Simulation summary

Q: What does DFT (r2SCAN) give for TbMn2Ge2 (#139) (remark: 4f moments left out)?
A: The magnetic moment per atom is 0.00 Bohr magnetons per atom.

Q: What does r²SCAN+rVV10 give for Cd(SH)Cl (P63mc)?
A: The magnetic moment per atom is 0.00 Bohr magnetons per atom.

Task: estimate the DFT (r2SCAN) result for the (10-17) surface of NaBiTe2 (R-3m).
Answer: E<sub>surf</sub> 0.28 J/m2

Q: What does DFT (r2SCAN) give for tetragonal CoFe<sub>4</sub>SiB<sub>2</sub> (No. 140)?
A: The shear elastic modulus is 110 GPa and the Young's modulus is 281 GPa.